DFT results

GaAs, Ga-on-As antisite, charge +1, spin 3/2, about Td symmetry, nucleus: As with 4 Ga at 2.44 to 2.47 Å, 4.03 Å from the atom with the most spin, mean of 12 alike by HSE06 hybrid DFT (remark: the ground state is unsure; the isotropic part lacks core polarization; in a test radical the isotropic part was over 25% off the all-electron value) -> principal ⁷⁵As hyperfine value (smallest in size) 2.27 MHz, principal ⁷⁵As hyperfine value (middle in size) 2.58 MHz, principal ⁷⁵As hyperfine value (largest in size) 23.3 MHz
alpha-Al2O3 (R-3c), substitutional As on the Al site, charge -3, spin 1/2, about C1 symmetry, nucleus: As with 2 O at 1.99 to 2.01 Å, part of the defect and with the most spin by HSE06 hybrid DFT (remark: this charge is never the stable one; the isotropic part lacks core polarization; in a test radical the isotropic part was over 25% off the all-electron value) -> principal ⁷⁵As hyperfine value (smallest in size) -367 MHz, principal ⁷⁵As hyperfine value (middle in size) -367 MHz, principal ⁷⁵As hyperfine value (largest in size) 369 MHz
β-Si3N4 (P63/m), As on N's site, charge +1, spin 1/2, on the N site with 3 Si at a mean 1.73 Å, about C3h symmetry, nucleus: As with 3 Si at 2.18 Å, part of the defect and with the most spin by HSE06 hybrid DFT (remark: this charge is never the stable one; the isotropic part lacks core polarization; in a test radical the isotropic part was over 25% off the all-electron value) -> principal ⁷⁵As hyperfine value (smallest in size) -110 MHz, principal ⁷⁵As hyperfine value (middle in size) -110 MHz, principal ⁷⁵As hyperfine value (largest in size) 657 MHz
4H-SiC (P63mc), As on Si's site next to interstitial H, 4H polytype, charge +1, spin 1/2, on the quasi-cubic site of Si, about Cs symmetry, nucleus: As with 3 C at 1.92 Å, part of the defect and with the most spin by HSE06 hybrid DFT (remark: this charge is never the stable one; the isotropic part lacks core polarization; in a test radical the isotropic part was over 25% off the all-electron value) -> principal ⁷⁵As hyperfine value (smallest in size) 1450 MHz, principal ⁷⁵As hyperfine value (middle in size) 1453 MHz, principal ⁷⁵As hyperfine value (largest in size) 1932 MHz
Si, defect pair of Zn on a lattice site and As on a lattice site, charge +1, spin 1, about C3v symmetry, nucleus: As with 3 Si at 2.39 Å and 1 Zn at 2.44 Å, part of the defect, 2.44 Å from the atom with the most spin by HSE06 hybrid DFT (remark: the ground state is unsure; probably depends on the cell's size; rough, as it's sensitive to the k-mesh; the isotropic part lacks core polarization; in a test radical the isotropic part was over 25% off the all-electron value) -> principal ⁷⁵As hyperfine value (smallest in size) -19.3 MHz, principal ⁷⁵As hyperfine value (middle in size) -19.3 MHz, principal ⁷⁵As hyperfine value (largest in size) -24.3 MHz
alpha-quartz SiO2 (P3_221), defect pair of substitutional B on the Si site and substitutional As on the Si site, charge +1, spin 1/2, about C1 symmetry, nucleus: As with 4 O at 1.66 to 1.68 Å, part of the defect, 3.92 Å from the atom with the most spin by HSE06 hybrid DFT (remark: HSE06, which gave the structure, may spread the hole too far; the isotropic part lacks core polarization; in a test radical the isotropic part was over 25% off the all-electron value) -> principal ⁷⁵As hyperfine value (smallest in size) -7.89 MHz, principal ⁷⁵As hyperfine value (middle in size) -7.95 MHz, principal ⁷⁵As hyperfine value (largest in size) -8.12 MHz
m-ZrO2, substitutional As on the O site, charge +2, spin 1/2, on the O site with 3 Zr at a mean 2.09 Å, about C1 symmetry, nucleus: As with 1 O at 1.90 Å and 3 Zr at 2.58 to 2.86 Å, part of the defect and with the most spin by HSE06 hybrid DFT (remark: this charge is never the stable one; the isotropic part lacks core polarization; in a test radical the isotropic part was over 25% off the all-electron value) -> principal ⁷⁵As hyperfine value (smallest in size) -32.9 MHz, principal ⁷⁵As hyperfine value (middle in size) -46.9 MHz, principal ⁷⁵As hyperfine value (largest in size) 591 MHz
AlN, substitutional As on the N site, charge +3, spin 1/2, about C1 symmetry, nucleus: As with 1 N at 1.97 Å and 4 Al at 2.28 to 2.53 Å, part of the defect and with the most spin by HSE06 hybrid DFT (remark: the isotropic part lacks core polarization; in a test radical the isotropic part was over 25% off the all-electron value) -> principal ⁷⁵As hyperfine value (smallest in size) -268 MHz, principal ⁷⁵As hyperfine value (middle in size) -279 MHz, principal ⁷⁵As hyperfine value (largest in size) 364 MHz